Simulation summary

H-decorated V_Si near the Si₄O₅N₂/Si(001) interface, z = 3.4 Å into Si, with z = 0 at interface 1 | r²SCAN (remark: one site in one model; a nearby site is lower; a lower state of another sort isn't counted; a broken-symmetry spin state; not checked against measurements) | binding energy (positive = bound) relative to interstitial H located 5.5 Å into the Si, with the Fermi level at the Si valence band maximum: 1.86 eV | E_b (relative to H_i at 5.5 Å depth in Si, E_F = E_V + E_g/2 of Si, positive if bound): 2.24 eV